Computed values

- NaCu2Sb2 in No. 129: r2SCAN+rVV10 density 6.20 g/cm³, energy above competing phases 62 meV/atom, cohesive energy 3.11 eV/atom, states at Fermi level 0.41 per eV per atom
- dreyerite (BiVO4): r2SCAN+U density 6.26 g/cm³, energy above competing phases -56 meV/atom [expt.: density 6.25 g/cm³ (dreyerite, X-ray)]
- GdFe2Si2 in No. 139: r²SCAN density 6.84 g/cm³, energy above competing phases -55 meV/atom, cohesive energy 5.08 eV/atom, states at Fermi level 0.27 per eV per atom
- NiMnAl2O6 in No. 148: r2SCAN+U density 4.85 g/cm³, energy above competing phases 71 meV/atom